Computed values

## Ir growth on Ir(111) by thermal ALD, half-cycle A: Ir(acac)(CO)2, half-cycle B: H2O, doses: 10 Pa for 2 s then 100 Pa for 10 s, with 5 s purges, acac: acetylacetonate
a mean-field microkinetic model on rev-vdW-DF2 (worse than guessing on published processes) results
remark: this model missed its lab check; the model has no sink for the precursor's carbon, so any that stays limits growth; no growth of Ir, with solid C favoured; that may be false, as this functional puts deposition too far uphill; not yet steady
net Ir growth per cycle at 100 °C: 0.017 atoms/nm²